1. InGa3As2Sb2 (Pm): DFT-HSE06 mean electron effective mass 0.04 m_e
2. Ga2BiSbO8 (Immm): TASK mean electron effective mass 0.21 m_e
3. ordered Mg0.8Zn0.2S (I-4m2): DFT-r2SCAN mean electron effective mass 0.27 m_e
4. Cd2SnSiSb4 (I-4): DFT-r2SCAN (remark: doubtful: the gap is so narrow that the bands may be inverted) mean electron effective mass 0.02 m_e
5. BaZrN2 (I-42d): GLLB-SC mean electron effective mass 0.41 m_e
6. CdScAsSe (R3m): DFT (LDA) mean electron effective mass 0.19 m_e
7. InAl4P5 (Imm2): DFT-PBEsol (remark: doubtful) mean electron effective mass 0.34 m_e
8. Zn2HgO3 (R-3m): DFT (LDA) mean electron effective mass 0.21 m_e
9. CaGe2Br6 (R-3m): DFT (LDA) mean electron effective mass 0.36 m_e
10. Cu2CdSiSe4 (I-42m): DFT-PBEsol mean electron effective mass 0.05 m_e
11. KCdF2Br (P4/mmm): SCAN+rVV10 mean electron effective mass 0.36 m_e
12. AgCuCdSiSe4 (I-4): HLE16 mean electron effective mass 0.20 m_e